Calculated properties

Al₂AsP (P4̄m2, no. 115) was studied in PBEsol, where its energy of mixing from AlAs and AlP in the F-43m structure equals 6.471 meV/atom.